First-principles data

1. W in place of In close to the boundary between an amorphous Al2O3 film and the underlying bixbyite-structure In2O3(001), at a depth of 6.6 Å from interface 1 in bixbyite In2O3: TASK (remark: one site in one model; shallow levels aren't counted) net charge of the most stable defect state at EF − EV = 0 in bixbyite In2O3 3 e, energetically favoured charge state with the Fermi level at the CB edge of bixbyite-phase In2O3 2 e